Simulation summary

Zn at the Σ9 (114)[1-10] symmetric tilt grain boundary in bcc W, one solute atom per 0.85 nm² | r²SCAN (remark: only its sign was checked against measurements) | Rice-Wang change in the work of separation per solute atom (negative if embrittling) (solute at its most stable site on either fracture surface) -1.60 eV | change in the work of separation per area (solute at its most stable site on either fracture surface) -0.30 J/m²
InAlP2 (space group P-4m2), Pt on In's site | r2SCAN with HSE06 band edges (remark: such peaks were too low in GaN) | emission peak if radiative (electron capture at charge 0) 0.95 eV
the gas-phase ligand exchange Rh(EtCp)(cod) + AlH3 → RhH(cod) + AlH2(EtCp), cod: 1,5-cyclooctadiene | ωB97X-D3(BJ) | reaction entropy at 298 K and 1 bar 54.5 J/(mol K) | zero-point contribution to the reaction enthalpy 4.3 kJ/mol
ferroelectric orthorhombic hafnium dioxide, Sr_Hf–Sr_Hf center, net charge 0, spin quantum number 1, approx. C1 local symmetry | r2SCAN on HSE06 geometries (remark: the electron may be partly the host's own) | net spin on all the Hf atoms -0.05 electrons | net spin on all the O atoms 2.02 electrons | net spin on all the Sr atoms 0.03 electrons
amorphous solid W54Si36C10, amorphized by a melt-quench cycle | GGA-PBEsol (remark: a learned potential made the glass) | density 13.2 g/cm³
inward hopping of N at the Si termination of ZrSi2(021), c < a < b axes, N loading 9.8 atoms/nm² (6 per cell), one atom—the most weakly bound—going from its preferred surface site to its preferred site ≤ 2.58 Å deep, rest of the layer on the surface | BEEF-vdW on rescaled rev-vdW-DF2 geometries (remark: not checked against measurements; the layer reconstructs the surface, and other reconstructions may be lower) | overall barrier (without zero-point energy) 0.50 eV
indium(III) phosphide (space group F-43m), full screw dislocation, Burgers vector 1/2⟨110⟩, line along ⟨110⟩, core structure: glide set, reconstructed with a double period, dipole array with cores 20 Å apart | HSE06 on r2SCAN geometries (remark: the same calculation in r2SCAN missed its lab check; the lowest core is split in two, so its energy depends on the cell) | core energy above that of the lowest structure in r2SCAN 0.021 eV/Å
(100) surface of HfF4, ligand transfer F* + CH3COOH → CH3COO* + HF, which hands CH3COO to a top Hf atom (originally bonded to 6 F), periodic surface cell, 1.52 nm² in area | ωB97M-V//r2SCAN+rVV10 (remark: r2SCAN+rVV10 missed its lab check on barriers; the product has a lower form) | overall barrier (largest rise from any state to a later one, desorption included) 1.61 eV
unsupported ultrathin film of rutile-phase TiO2 (P42/mnm) consisting of 6 cation planes parallel to (110), (2×1) slab cell, clean, 2 Y-for-Ti substitution and 1 V_O per 38 Å² surface unit cell, dopants in the surface cation plane | r2SCAN+rVV10 (remark: not checked against measurements; includes a lasting rearrangement of the host) | mean effective coordination number of Y 6.25 | mean bond length of Y 2.287 Å | mean Bader charge of Y 2.24 e | shortest distance from Y to Y 3.18 Å | shortest distance from Y to O vacancy 1.45 Å | mean change in the bond vectors far from the dopants 0.03 Å
p(2×2)-reconstructed Ge(100) slab (initially adsorbate-free, tilted dimers) with O added at a surface density of 18.8 nm⁻², recoil ejection of GeO from the surface, kick along the outward normal to the group GeO as a whole with ligands that it shared with its neighbours, which has 3 Ge-O and 1 O-Ge bonds to the surface and whose Ge lies 1.11 Å below the highest atom, 1.28 nm² cell at 0 K, one trajectory after a recoil of 18.21 eV, the departing fragment being the kicked atoms with any ligands that hung on them, less any that have broken away | r2SCAN molecular dynamics | kinetic energy of the departing fragment along the normal (at 100.11 fs) 1.32 eV | kinetic energy of the departing fragment along the normal (at 134.23 fs) 0.67 eV | kinetic energy of the departing fragment along the normal (at 181.9 fs) 0.32 eV
β-Si3N4(0001) (6.0 NH2/nm², 6.0 NH/nm²), O atom (in C2CoNO3; bonded to N) of the adsorbed product of the step Co(CO)3(NO) → Co(CO)2(NO)* + CO, adsorbed at an areal density of 0.67/nm² | r2SCAN ΔSCF on r2SCAN+rVV10 geometries (remark: not checked against measurements; the product may have lower forms) | initial-state part of the O 1s shift (relative to O bonded to N in gaseous Co(CO)3(NO)) -2.20 eV
Zn4SeS3 (space group P-43m), B_i, alloy with an ordered atomic arrangement | r2SCAN with HSE06 band edges (remark: a lower state may be missing; the host's gap may be too narrow) | transition level above valence band (+1/0) 1.79 eV | transition level below conduction band (+1/0) 1.24 eV | transition level above valence band (0/-1) 2.60 eV | transition level below conduction band (0/-1) 0.43 eV
hydroxylated alpha-Al2O3 (0001) carrying 15.3 × 10¹⁴ bridging OH/cm², band of the symmetric Mo-F stretch of F bonded to Mo (mixed with the Al-O stretch of OH bonded to two Al; bend of OH bonded to two Al; one mode per cell) at the reacting site before the step O-H* + O-MoF5* → (O)2MoF4* + HF (earlier: MoF6 binds at O-H and loses F as HF), computational cell 1.4 nm² in area | GGA-PBEsol (remark: not checked against measurements; less sure, as it couples to atoms that were held) | infrared intensity (per cell, field normal to the surface) 0.8 km/mol
a-In-Ga-O (cation ratio In:Ga = 1:1), In atom (bonded to 6 O; 3.99 Å from the defect) at an O vacancy (charge +2; the missing O was bonded to 3 In and 1 Ga; nearest metals In at 2.1 Å, Ga at 2.2 Å, In at 2.3 Å, In at 2.6 Å and Ga at 3.4 Å) | r²SCAN (remark: such values missed their lab check, which had only other elements; a learned potential made the glass) | quadrupole coupling C_Q of ¹¹⁵In 283 MHz | field-gradient asymmetry η 0.81
α-cristobalite SiO2(101) slab bearing 4.9 single silanols (≡Si-OH) per square nanometer of surface, band of the O-H stretch of weakly hydrogen-bonded OH bonded to Si (the higher in wavenumber of 2 such; 2 modes per cell) at the reacting site before the step O-H* + Si(nPr)(OMe)3 → O-Si(OMe)3* + C3H8, computational cell 1.6 nm² in area | GGA-PBEsol (remark: not checked against measurements) | infrared intensity (per cell, field normal to the surface) 2.1 km/mol
hydroxylated wurtzite ZnO(0001), with 5.6 bridging OH per nm², surface Zn atom (bonded to 4 O; 1.3 Å below the adsorbate-free surface's top heavy atom; one of 3 alike) beside intact adsorbed SiH2I2, coverage 0.92 per nm² | r2SCAN ΔSCF on r2SCAN+rVV10 geometries (remark: its lab check passed, but had no case like this; the slab has an unscreened polarization field; the slab's own field lowers the top's lines by roughly 0.2 eV against the substrate's; at best metastable, as a reacted form is lower; a bond of the surface opens) | core-level Zn 2p3/2 binding-energy shift (relative to the substrate's own line) 0.58 eV | initial-state part of the Zn 2p3/2 shift (relative to the substrate's own line) 0.38 eV
reaction Ta(N(CH3)2)5(NH2)* → Ta(HN(CH3)2)(N(CH3)2)4(NH)* on N-terminated ε-TaN(10-11) | harmonic transition-state theory on RPBE//rev-vdW-DF2 (remark: only an estimate, as no saddle converged; further bonds break past the saddle) | log10 of the forward rate constant in s⁻¹ (200 °C) -1.5 | log10 of the forward rate constant in s⁻¹ (300 °C) 0.9 | log10 of the forward rate constant in s⁻¹ (400 °C) 2.6 | log10 of the backward rate constant in s⁻¹ (300 °C) -5.3
Ti2AlC (space group P63/mmc), MAX phase, shear on the (0001) plane in the [2-1-10] direction, all other stress components relaxed | r²SCAN | strain normal to the plane (at 1.4% shear strain) 0.0 % | strain normal to the plane (at 3.5% shear strain) 0.1 % | strain normal to the plane (at 7% shear strain) 0.5 % | strain normal to the plane (at 10.5% shear strain) 0.9 % | strain normal to the plane (at 12.2% shear strain) 1.2 % | strain normal to the plane (at 14% shear strain) 1.5 %
dinickel silicide (space group Pnma), Pd interstitial migration, b is the shortest and c the longest lattice vector | optB86b-vdW on r2SCAN geometries (remark: not checked against measurements; the whole cell distorts, so it may depend on the cell's size) | migration barrier (along [010]) 1.32 eV | migration barrier (in all three dimensions) 1.38 eV | solution energy at the highest saddle (against bulk Pd) 4.20 eV
rutile GeO2 (space group P42/mnm), As on Ge's site next to F on O's site, charge +1, spin 1/2, about Cs symmetry, nucleus: F with 2 Ge at 1.92 to 1.98 Å, part of the defect, 2.25 Å from the atom with the most spin | HSE (remark: this charge is never the stable one; in a test radical the isotropic part was over 25% off the all-electron value) | principal ¹⁹F hyperfine value (smallest in size) 420 MHz | principal ¹⁹F hyperfine value (middle in size) 423 MHz | principal ¹⁹F hyperfine value (largest in size) 703 MHz | core-polarization part of the isotropic ¹⁹F hyperfine coupling -56.1 MHz
wurtzite GaN (space group P63mc), Mg on Ga's site next to P on N's site, in its lowest form at each charge | HSE (remark: the pair may not be bound; not checked against measurements) | transition level above valence band (0/-1) 1.09 eV | pressure coefficient of the transition level's height above the valence band (0/-1) 3 meV/GPa | pressure coefficient of the transition level's depth below the conduction band (0/-1) 35 meV/GPa
yttrium aluminum garnet (Y3Al5O12), B_i | HSE (remark: a lower state may be missing; the carriers may be the host's own; a charge may not be stable; the host's gap may be too narrow; this method missed its lab check) | transition level above valence band (-2/-3) 5.96 eV | transition level below conduction band (-2/-3) 0.33 eV
amorphous-phase SrTiO3, reaction Sr-O + H2 → Sr-H + H-O of one molecule with one Sr-O bond, attack at Sr in 8-fold O coordination, breaking a typical 2.36 Å bond to O, which has 1 Ti and 3 Sr nearest neighbors and bond angles of 102°, 110° and 118° with that bond | rev-vdW-DF2 on r2SCAN+rVV10 geometries (remark: barely checked against measurements; a learned potential made the glass; other bonds change too; probably about 0.2 eV too low, to judge by coupled cluster on molecules; the search is unsure in glasses with a metal; reducing the cations instead may be far more favourable; includes the molecule's move from another atom, where it may react more easily; the attacked bond doesn't fully break) | activation barrier (from the molecule's lowest state beside the bond) 1.66 eV
aqueous-phase scission of the germanium–selenium bond in GeH2(OH)-SeGeH3 (a molecular model for GeSe) by the OH⁻ ion, 3 additional explicit water molecules, 1 M etchant, direct pathway without adduct formation | r2SCAN-D4/SMD//B3LYP-D4 (remark: this method missed its lab check; the change with temperature is unreliable) | log10 of the Eyring rate per bond in s⁻¹ (80 °C, 1 mol/L of etchant) 6.5
amorphous phase of In-Ga-Zn-O with 2:3:1 cation stoichiometry, O atom (bonded to 2 In and 2 Ga; 2.71 Å from the defect) at an O vacancy holding two H (charge 0; as two H on metals; the missing O was bonded to 2 In and 2 Ga; nearest metals Ga at 2.2 Å, In at 2.3 Å, In at 2.4 Å, Ga at 2.5 Å and In at 3.4 Å) | r²SCAN (remark: not checked against measurements; a learned potential made the glass; with the core hole its sign may differ) | initial-state O 1s binding-energy shift (relative to its element's mean in the defect-free film) 0.33 eV | initial-state O 1s binding-energy shift (relative to the same atom without the defect) 0.02 eV
clean (111) surface of iridium, C atom (in C2CoNO3; bonded to O and Co) of reacted Co(CO)3(NO) (split into C2CoNO3 (on Ir) and CO (on Ir)), adsorbed at an areal density of 0.98/nm² | r2SCAN+rVV10 (remark: other products may be lower) | bond length C-O 1.14 Å | bond length C-Co 1.75 Å | height above the adsorbate-free surface's top heavy atom 3.6 Å
vanadium mononitride (space group P-6m2), Ge diffusing by the vacancy mechanism, N-site substitutional–vacancy pair, vacancy also on the N site | r²SCAN (remark: a structure wasn't relaxed in its final electronic state) | Bader charge of Ge (at the transition state) -0.67 e | magnetic moment of Ge (at the transition state) 0.01 μB | relaxation volume (at the transition state) 15.9 Å³ | shortest Ge-V distance (at the transition state) 2.21 Å | shortest Ge-N distance (at the transition state) 2.67 Å
reaction HF + W(O)2(OH)(NHW(O)2(OH)) → W(O)2(OH)(NH2) + W(O)2F(OH) in aqueous solution, pure water as a continuum only, non-dissociated solutes at 1 mol/L | PBE0-D3(BJ)/SMD//B3LYP-D4 (remark: checked against only a few measurements; the continuum hydrates HF too weakly) | Gibbs energy of reaction at 25 °C -59.5 kJ/mol
clean (111) surface of rhodium, surface Rh atom (bonded to 9 Rh, and to C of the adsorbate; 0.1 Å above the adsorbate-free surface's top heavy atom; one of 3 alike) beside the adsorbed product of the step NMe2* → NMe* + CH3* (earlier: NMe2 is adsorbed alone), adsorbed at an areal density of 1.01/nm² | PBEsol ΔSCF on r2SCAN+rVV10 geometries (remark: its lab check passed, but had no case like this; the product may have lower forms) | core-level Rh 3d5/2 binding energy (from the Fermi level, calibrated to one measured line) 306.96 eV | core-level Rh 3d5/2 binding-energy shift (relative to the substrate's own line) -0.26 eV
Si2N2O (space group Cmc21), Al on Si's site next to O on N's site, charge 0, atom: O with 2 Si at 1.72 to 1.73 Å and 1 Al at 1.88 Å, part of the defect | PBEsol ΔSCF on r2SCAN geometries (remark: such values missed their lab check) | core-level O 1s binding-energy shift (relative to the perfect crystal) 1.68 eV
breaking of the Sn-O bond by HCl(aq) in tin silicate modeled as the cluster SnF3-OSi(OH)3, via initial addition of the incoming ligand to the metal, 1 M etchant as a preformed complex, 3 added explicit waters | r2SCAN-D4/SMD//B3LYP-D4 (remark: this method missed its lab check; includes the metal's uptake of water; the metal may hold too few waters; forms with a further bridge, which can be much lower, were left out) | Gibbs energy of the reactant complex relative to the separated reactants (25 °C) -107.7 kJ/mol | Gibbs energy of the first transition state relative to the separated reactants (Sn-Cl forms, 25 °C) -67.4 kJ/mol | Gibbs energy of the first intermediate relative to the separated reactants (with the bond whole and a new group other than water on the metal, 25 °C) -141.4 kJ/mol | Gibbs energy of the second transition state relative to the separated reactants (H transfer, 25 °C) -140.0 kJ/mol | Gibbs energy of the second intermediate relative to the separated reactants (with the bond whole and a new group other than water on the metal, 25 °C) -140.2 kJ/mol | Gibbs energy of the third transition state relative to the separated reactants (Sn-O breaks, 25 °C) -92.0 kJ/mol
monoclinic ZrO2 (space group P21/c), Sc on Zr's site next to Y on Zr's site, charge -1, spin 1/2, about C1 symmetry, nucleus: Zr with 7 O at 2.06 to 2.19 Å, 2.18 Å from the atom with the most spin | PBEsol on HSE06 geometries (remark: this charge is never the stable one; the isotropic part is numerically unsure by about 3 MHz; the isotropic part lacks core polarization) | isotropic ⁹¹Zr hyperfine coupling a 7.71 MHz